Calculated properties

low-density a-InGaZnO$_{4}$ model with ρ = 4.75 g·cm⁻³, Ga atom (neighbours O at 1.81, 1.83, 1.86 and 1.94 Å; nearest metal Zn at 2.90 Å; 2.38 Å from the defect) at interstitial H (charge +1; as a hydroxyl; nearest metals Ga at 2.4 Å, Ga at 2.6 Å, Zn at 2.7 Å, Zn at 2.9 Å and In at 3.2 Å) by HSE06 ΔSCF on r2SCAN geometries (remark: not checked against measurements; a learned potential made the glass; without the cell's charged background, about 0.2 eV higher per unit of positive charge) -> core-level Ga 2p binding-energy shift (relative to its element's mean in the defect-free film) 0.40 eV